| Formula | Space group | System | Method | Remark | Isotropic hyperfine coupling constant of ¹⁷⁷Hf [MHz] | ¹⁷⁷Hf anisotropic hyperfine parameter b (A∥ = a + 2b) [MHz] |
|---|---|---|---|---|---|---|
| monoclinic HfO2 | P21/c | Ni on Hf's site, charge 0, spin 1, about C1 symmetry, nucleus: Hf with 7 O at 2.03 to 2.21 Å, 4.11 Å from the atom with the most spin | HSE06 hybrid DFT | hardly checked against measurements for such a metal; the ground state is unsure; the isotropic part lacks core polarization | -8.04 | -0.25 |